Calculated properties

We ran DFT-PBEsol on the neutral Al_Ag defect (5-fold site) in tetragonal Ca2MgAg3Al4 (P-4m2) (30-atom simulation cell) and found that its mean density of states in a window of roughly ±0.4 eV centred on E_F is 0.462 states/eV per atom.
When monoclinic In2Al3PAs4(010) surface (Cm) (6.1 Å slab) is calculated with DFT-HSE06, the electron affinity (EA) is 4.6 eV.
We ran SG4 on a 2D sheet of trigonal AlSCl (P3m1) (N = 3 layers) (remark: doubtful) and found that its electron affinity (EA) is 7.0 eV.
When tetragonal ThAsS(100) surface (P4/nmm) (9.9 Å slab) is calculated with MACE-MPA-0 (machine-learned potential), the specific surface energy is 1.0 J/m².
When the Ru_Rh defect in face-centered cubic Rh (1 in every 27 substituted) is calculated with DFT (LDA) (remark: doubtful: it includes the strain energy of another functional's geometry), the substitutional energy is -0.1 eV.
We ran WC on the (100) surface of HgTlCl (P4/nmm) (8.7 Å film) and found that its E_vac − E_VBM is 5.2 eV.
We ran DFT-HSE06 on the Ta_As defect in cubic Ag3AsO4 (P-43n) (1 in every 4 substituted) and found that its substitutional energy is -4.3 eV.
We ran r2SCAN+rVV10 on the neutral Vac_Sc defect (site 3 of 3) in monoclinic YSc3In2N6 (C2) (36-atom simulation cell) and found that its total magnetic moment per cell is 3 μ_B and its maximum local spin moment is 0.314 μ_B.
When the Sn_Sb defect (site 2 of 4) in monoclinic CdGa4Sb4Se (Cm) (1 in every 12 substituted) is calculated with DFT (LDA) (remark: doubtful: it includes the strain energy of another functional's geometry), the substitutional energy is 0.7 eV.
When tetragonal Sc3AuAl2(110) surface (P4/mmm) (9.6 Å slab) is calculated with DFT-r2SCAN, the specific surface energy is 1.4 J/m².
When monoclinic Mn4FeNi5 (C2/m) is calculated with DFT-HSE06 (remark: doubtful: it includes the strain energy of another functional's geometry), the formation energy per atom is -0.3 eV per atom.
We ran DFT-r2SCAN on the (100) surface of LaIr2GeSi (I4mm) (16.5 Å film) and found that its mean density of states in a window of roughly ±0.2 eV centred on E_F is 0.434 states/eV per atom.